DFT results

r²SCAN predicts that Ga vacancy point defect near the junction of GaN(0001) and Al0.5Ga0.5N lattice-coherent with it in the plane (1.0 Å into the Al0.5Ga0.5N from interface 2, the N face, (000-1), of GaN against Al0.5Ga0.5N, at a site bonded to 4 N, Fermi level at the VBM of GaN, against α-Ga) (remark: one site in one model; the defect moves or rebonds away from this site; not checked against measurements) has a formation energy for a defect charge of +4 of 8.41 eV, a formation energy for a defect charge of +3 of 7.82 eV and a formation energy for a defect charge of +2 of 8.11 eV.
optB88-vdW//rev-vdW-DF2 gives oxygen adatom on Si-terminated Mo3Si(110) bearing 14.8 preadsorbed oxygen atoms per square nanometre (1.35 nm² of surface per periodic cell) (remark: the same calculation in rev-vdW-DF2 missed its lab check on clean surfaces; the surface itself rearranges; the layer rearranges into a higher form than its reference, and a lower one may exist; the layer has a lower arrangement that the search missed) a formation energy with H2O(g) and H2(g) as reference states of -0.81 eV and a weakening of adsorption relative to the clean surface (positive if weaker) of -0.05 eV.
rev-vdW-DF2 predicts that Ni(tmeda)Cl adsorbed on Al-terminated Ni2Al3(10-11) (tmeda: tetramethylethylenediamine) (remark: this method missed its lab check) has a ΔE_form, energy zero set by solid Ni and CH4, NH3, HCl and H2 gases of 1.64 eV.
r²SCAN gives interstitial H close to the interface of Al2O3 on the As-terminated (001) surface of GaAs (3.5 Å into the amorphous Al2O3 from interface 2, the lower As-terminated (001) face of GaAs against Al2O3, bonded to 1 O at charge +1, bonded to 1 Al at charge -1, Fermi level at the VBM of GaAs, against H2 molecules) (remark: one site in one model; not checked against measurements) a formation energy for a defect charge of +1 of 1.05 eV.
HSE06 gives a vacancy on the Ge site near the interface of HfO2/SiO2 on Si0.75Ge0.25(001) pseudomorphic to Si (1.7 Å into the Si0.75Ge0.25 from interface 4, the lower (001) face of Si0.75Ge0.25 against SiO2, at a site bonded to 4 Si, Fermi level at the VBM of Si0.75Ge0.25, against Ge) (remark: one site in one model; the defect moves or rebonds away from this site; its rebonding leaves an atom further out short of a bond; not converged with the cell's size; not checked against measurements) a formation energy for a defect charge of +2 of 2.35 eV.
HSE06 gives O interstitial in amorphous In-Zn-O (In:Zn = 5:1) (at a site where it rests at charge 0 as a peroxide ion, with O bonded to Zn at 1.98 Å, Zn at 2.05 Å, In at 2.22 Å, and O bonded to Zn at 2.01 Å, In at 2.42 Å, In at 2.44 Å, Fermi level at the conduction band minimum, against ½O2) (remark: a learned potential made the glass; not checked against measurements, and a related check on crystals missed; one site in one model; includes a lasting rearrangement of the glass) an energy of formation for charge state -2 of -0.28 eV.
r²SCAN gives O on C's site near the interface of SiO2 on the polar faces of 4H-SiC (3.6 Å into the 4H-SiC from interface 2, the C face, (000-1), of 4H-SiC against SiO2, at a site bonded to 4 Si, Fermi level at the VBM of 4H-SiC, against O2 molecules and graphite) (remark: one site in one model; not checked against measurements) a formation energy for a defect charge of +2 of -3.43 eV, a formation energy for a defect charge of +1 of -2.35 eV and a formation energy for a defect charge of 0 of -1.48 eV.
HISS predicts that an O vacancy near the SiO2/polar-Al0.25Ga0.75N interfaces (1.0 Å into the amorphous SiO2 from interface 1, the metal face, (0001), of Al0.25Ga0.75N against SiO2, at a site bonded to 1 Al + 1 Si, Fermi level at the VBM of Al0.25Ga0.75N, against O2 molecules) (remark: one site in one model; not checked against measurements) has a formation energy for a defect charge of +1 of 3.74 eV, a formation energy for a defect charge of 0 of 6.10 eV and a formation energy for a defect charge of -2 of 15.04 eV.
HSE06 gives V_Ga near the HfO2/GaN(0001) interface (0.9 Å into the GaN from interface 1, the Ga face, (0001), of GaN against HfO2, at a site bonded to 3 N + 1 O, Fermi level at the VBM of GaN, against α-Ga) (remark: one site in one model; the defect moves or rebonds away from this site; includes a wider rearrangement of the stack; a hybrid's energy for a metal is a doubtful reference; not checked against measurements) a formation energy for a defect charge of +2 of 2.48 eV.
RPBE//rev-vdW-DF2 predicts that AlH2Cp adsorbed on Al/Ru-terminated RuAl(110) (remark: the same calculation in rev-vdW-DF2 missed its lab check; an adsorbate's ring lies on the surface, and has nearly left its metal) has a formation energy (against AlH2Cp(g)) of -2.73 eV and an energy of formation from Al(s), CH4(g) and H2(g) of 4.43 eV.
RPBE//rev-vdW-DF2 predicts that CHCCCHCCHO adsorbed on Ir(100) (remark: the same calculation in rev-vdW-DF2 missed its lab check) has a reaction energy to form it from the gases CH4, H2O and H2 of 8.33 eV.
RPBE//rev-vdW-DF2 predicts that Zr(C2H5)Cl3 adsorbed on Al-terminated D023-ZrAl3(110) (remark: the same calculation in rev-vdW-DF2 missed its lab check) has a formation energy relative to Zr(s), CH4(g), HCl(g) and H2(g) of -3.44 eV.
r²SCAN gives interstitial Si near the interface of SiO2 on Si3N4 (2.3 Å into the amorphous Si3N4 from interface 1, bonded to 2 N at charge +2, bonded to 1 N + 3 Si at charge -2, Fermi level at the VBM of amorphous Si3N4, against Si) (remark: one site in one model; includes a wider rearrangement of the stack; the defect moves or rebonds away from this site; not converged with the cell's size; not checked against measurements) a formation energy for a defect charge of -2 of 7.25 eV.
HSE06+D3(BJ) predicts that an O vacancy near the a-Al2O3/SnO(001) interface (site with bonds to 3 Al in the amorphous Al2O3 layer, 6.1 Å from interface 2, E_F at the top of the SnO valence band, with respect to O2 molecules) (remark: one site in one model; not checked against measurements) has a formation energy for a defect charge of +1 of 6.18 eV.
HSE06 gives missing O atom near the interface of a GeO2 film on Ge(111) (a-GeO2, 3.0 Å from interface 1, 2-Ge-bonded site, E_F at Ge VBM, chemical potential from the O2 molecule) (remark: one site in one model; not checked against measurements) a formation energy for a defect charge of +1 of 4.84 eV and a formation energy for a defect charge of 0 of 3.02 eV.
r²SCAN predicts that interstitial Ti near the interface of SiO2 on Si(001) (model 2) (1.0 Å into the Si from interface 1, bonded to 3 O + 1 Si at charge +2, bonded to 3 O + 1 Si at charge -1, Fermi level at the VBM of Si, against hcp Ti) (remark: one site in one model; not checked against measurements) has a formation energy for a defect charge of +1 of -0.49 eV, a formation energy for a defect charge of 0 of -0.05 eV and a formation energy for a defect charge of -1 of 0.70 eV.
r²SCAN gives a Ga vacancy near the Al2O3/As-terminated In0.5Ga0.5As(001) interface (5.4 Å into the In0.5Ga0.5As from interface 1, the upper As-terminated (001) face of In0.5Ga0.5As against Al2O3, at a site bonded to 4 As, Fermi level at the VBM of In0.5Ga0.5As, against α-Ga) (remark: one site in one model; the defect moves or rebonds away from this site; not checked against measurements) a formation energy for a defect charge of +3 of 3.08 eV, a formation energy for a defect charge of +2 of 2.95 eV and a formation energy for a defect charge of +1 of 2.46 eV.
RPBE//rev-vdW-DF2 predicts that the CHC/RhAl(110) adsorption system (Al/Rh-terminated, 15.8 Al/nm² preadsorbed) (1.01 nm² of surface per periodic cell) (remark: the same calculation in rev-vdW-DF2 missed its lab check on clean surfaces; the surface itself rearranges; an adsorbed state may be short-lived) has a formation energy with CH4(g) and H2(g) as reference states of 4.20 eV and a weakening of adsorption relative to the clean surface (positive if weaker) of 0.44 eV.
r²SCAN predicts that interstitial-type H defect near the boundary of non-crystalline Y2O3 on non-crystalline SiO2 (z = 2.0 Å into a-SiO2 (z = 0 at interface 1), nearest bonded atoms 1 O at q = +1 and 1 Si at q = -1, ε_F = ε_VBM of a-Y2O3, μ set by molecular H2) (remark: one site in one model; not checked against measurements) has a formation energy for a defect charge of +1 of -2.28 eV.
HSE06 predicts that a P vacancy near the Al2O3/In-terminated InP(001) interface (2.0 Å into the InP from interface 1, the upper cation-terminated (001) face of InP against Al2O3, at a site bonded to 4 In, Fermi level at the VBM of InP, against black P) (remark: one site in one model; not checked against measurements) has a formation energy for a defect charge of +3 of 0.75 eV and a formation energy for a defect charge of +2 of 1.33 eV.
r²SCAN+rVV10//rev-vdW-DF2 predicts that CH2C(CH2)NH adsorbed on Al/Cu-terminated η2-CuAl(001) (axes b < c < a) (remark: the same calculation in rev-vdW-DF2 missed its lab check) has a reaction energy to form it from the gases CH4, NH3 and H2 of 1.92 eV.
HSE06 (relaxed in HSE06) gives interstitial O in amorphous In-Ga-Zn oxide (In:Ga:Zn = 2:1:1) (at a site where it rests at charge 0 as a peroxide ion, with O bonded to In at 2.12 Å, In at 2.22 Å, and O bonded to Zn at 2.01 Å, In at 2.16 Å, Fermi level at the conduction band minimum, against ½O2) (remark: a learned potential made the glass; not checked against measurements, and a related check on crystals missed; one site in one model) an energy of formation for charge state -1 of 0.60 eV and an energy of formation for charge state -2 of -0.19 eV.
r²SCAN gives a P vacancy near the interface of pseudomorphic In0.5Ga0.5P on GaAs(001) (6.3 Å into the In0.5Ga0.5P from interface 1, at a site bonded to 2 Ga + 2 In, Fermi level at the VBM of GaAs, against black P) (remark: one site in one model; includes a wider rearrangement of the stack; not checked against measurements) a formation energy for a defect charge of -3 of 5.58 eV.
HSE06 predicts that a missing aluminum atom near the interface of Al0.25Ga0.75N coherently grown on GaN(0001) (1.6 Å into the Al0.25Ga0.75N from interface 1, the Ga face, (0001), of GaN against Al0.25Ga0.75N, at a site bonded to 4 N, Fermi level at the VBM of GaN, against fcc Al) (remark: one site in one model; a broken-symmetry spin state; a hybrid's energy for a metal is a doubtful reference; not checked against measurements) has a formation energy for a defect charge of +1 of 8.97 eV.